## tetragonal Rh2NiAl3 [P4/mmm, no. 123]
r2SCAN meta-GGA results
DOS within ~0.4 eV of E_F: 0.371 states/eV per atom
isotropic shear modulus μ (Hill approximation): 93.62 GPa
Young's modulus (Voigt–Reuss–Hill average): 243.1 GPa
C11: 295.6 GPa
C12: 139.7 GPa
C13: 167.8 GPa